Computed values

At the rev-vdW-DF2 level, the fragmentation CH₃NH(a) → CH₃(a) + NH(a) on (210)-oriented HfSi with silicon termination (axis convention b < c < a) shows a stretched C-N bond length in the TS geometry (bond breaking) of 1.96 Å, an imaginary frequency of the transition state (magnitude, rigid slab) of 655 cm⁻¹, a q_Bader(ads) at the TS of -1.07 e and a change in forward activation energy on including zero-point energy of -0.15 eV. According to rev-vdW-DF2, the dissociation step *CNH₂ → *NH₂ + *C on the Si-terminated (110) facet of Mo₅Si₃ has a stretched C-N bond length in the TS geometry (bond breaking) of 2.29 Å, an imaginary frequency of the transition state (magnitude, rigid slab) of 276 cm⁻¹, a q_Bader(ads) at the TS of -1.39 e and a change in forward activation energy on including zero-point energy of -0.09 eV. At the rev-vdW-DF2 level, the reaction CNH* → NH* + C* on Pt(111) (remark: the saddle has no imaginary mode on a rigid slab; a much lower path may exist) shows a stretched C-N bond length in the TS geometry (bond breaking) of 1.61 Å, a q_Bader(ads) at the TS of -0.52 e and a change in forward activation energy on including zero-point energy of 0.02 eV.